{"compound": "orthorhombic Cu2TaPtTe4", "space_group": "No. 42", "method": "r²SCAN+rVV10", "mean atomic volume [A^3/atom]": 26}
{"compound": "monoclinic LiCuAlBS4", "space_group": "No. 7", "method": "r²SCAN, averaged at 300 K, over all directions", "average hole effective mass [mₑ]": 2.49}
{"compound": "Mg2Ge3O8", "space_group": "R-3m", "method": "HSE06 hybrid DFT", "theoretical band gap E_g [eV]": 5.3}
{"compound": "MgPd2Al2", "space_group": "P4/mbm", "method": "a learned potential, on a structure that the potential relaxed and DFT didn't", "volume after relaxation with a machine-learning interatomic potential instead of DFT [A^3/atom]": 15.51, "energy of formation ΔE_f from a machine-learned interatomic potential at the geometry optimized with that potential rather than DFT [eV per atom]": -0.757, "energy relative to competing phases from a machine-learning potential, on a geometry optimized with the potential but not with DFT [meV per atom]": 33}
{"compound": "monoclinic Cs4In3AlTe8", "space_group": "No. 9", "method": "r²SCAN+rVV10", "mass per unit volume [g/cc]": 4.76, "decomposition energy ΔE_d (compound minus competing phases) [meV per atom]": 0, "E_coh [eV per atom]": 3.12}
{"compound": "trigonal GeSi3", "space_group": "No. 164", "method": "r2SCAN meta-GGA", "heat of formation [eV per atom]": 0.0}
{"compound": "rhombohedral In2TeSe(01-15)", "space_group": "No. 160", "method": "r2SCAN meta-GGA", "remark": "may be polar", "E_surf [J m⁻²]": 0.4}
{"compound": "tetragonal Zr2N(310)", "space_group": "No. 136", "method": "r2SCAN meta-GGA", "E_surf [J m⁻²]": 2.2}
{"compound": "monoclinic Ag3As2O7", "space_group": "No. 15", "method": "r2SCAN meta-GGA", "mass per unit volume [g/cc]": 5.27, "decomposition energy ΔE_d (compound minus competing phases) [meV per atom]": 16, "E_coh [eV per atom]": 3.71}
{"compound": "hexagonal Si12B13O24N13", "space_group": "No. 174", "method": "r2SCAN meta-GGA", "mass per unit volume [g/cc]": 2.22, "decomposition energy ΔE_d (compound minus competing phases) [meV per atom]": 20, "E_coh [eV per atom]": 6.62}
{"compound": "γ-Nb4N3", "space_group": "I4/mmm", "system": "(100) surface", "method": "r2SCAN meta-GGA", "WF [eV]": 3.1}
{"compound": "tetragonal CsPt10Sn2Te4", "space_group": "No. 123", "method": "a learned potential, on a structure that the potential relaxed and DFT didn't", "volume after relaxation with a machine-learning interatomic potential instead of DFT [A^3/atom]": 23.24, "energy of formation ΔE_f from a machine-learned interatomic potential at the geometry optimized with that potential rather than DFT [eV per atom]": -0.369, "energy relative to competing phases from a machine-learning potential, on a geometry optimized with the potential but not with DFT [meV per atom]": 87}